At the HSE06@PBE level, a nanosheet of Sb2SeTe2 (space group No. 6) (2-layer) (remark: doubtful) shows an ionisation energy of 5.04 eV. At the r2SCAN+rVV10 level, Zn4Se2TeS (space group I-42m) shows a volume of 22.9 Å³/atom. According to r2SCAN, a Ni3Cd2Sn2(110) slab (space group No. 12) (8.0 Å thick layer) (remark: doubtful: it includes the strain energy of another functional's geometry) has a surface energy per unit area of 1.08 J/m2. According to LDA, Al2AsPO8 (space group No. 82) (remark: doubtful) has a harmonic mean of the directional hole effective masses of 8.408 mₑ. According to PET-MAD-S 1.6 (machine-learned potential), an ordered PbS0.2Se0.4Te0.4(11-20) slab (space group No. 160) (8.8 Å thick layer) has a surface energy per unit area of 0.26 J/m2. At the SevenNet-l3i5+D3(BJ) (machine-learned potential) level, a neutral In vacancy (site 2 of 2) in InGaAlN3 (space group P3m1) (36-atom cell, from the pure elements) shows a ΔEf of 5.51 eV. According to r2SCAN+rVV10, the (11-20) surface of Mg2BeCd2Te5 (space group R3m) (6.8 Å film) (remark: doubtful: it includes the strain energy of another functional's geometry) has a surface energy per unit area of 0.39 J/m2. At the PBE level, neutral antisite Nb on the Ta sublattice in ordered LiTa0.5Nb0.5O3 (space group No. 146) (40-atom supercell) shows a theoretical max. energy gap near EF of 3.583 eV and a theoretical HOMO-LUMO gap of 3.583 eV. According to HSE06@PBE, Cd2ZnSSe2 (space group No. 8) has a theoretical band gap of 1.63 eV. At the PBE level, an AlYO3(11-20) slab (space group No. 156) (6.6 Å thick layer) shows a theoretical band gap of 3.30 eV. According to PBE, In3AsP2 (space group No. 99) has a volume of 22.9 Å³/atom. According to TPSS, an ordered ZnS0.5Se0.5(11-20) slab (space group No. 160) (5.8 Å thick layer) has an electron affinity χ of 3.57 eV. According to r2SCAN, Hf incorporated on the Ti sublattice in Ti2Cu (space group No. 139) (1 out of 18) has a density of states N(E) averaged over approximately EF ± 0.4 eV of 0.650 states/eV per atom. At the PBEsol level, the (010) surface of FeNiB2 (space group Amm2) (4.3 Å film) shows a mean NN distance of 1.925 Å, a distance between the top and bottom atomic planes of the slab of 2.856 Å and a shortest interatomic distance of 1.762 Å. According to HSE06@PBE, a half-Heusler LiMgAs(110) slab (6.6 Å thick layer) has an electron affinity χ of 3.11 eV. According to PBEsol, RuIr3O8 (space group No. 12) (remark: doubtful: it includes the strain energy of another functional's geometry) has a ΔHf of -0.95 eV per atom.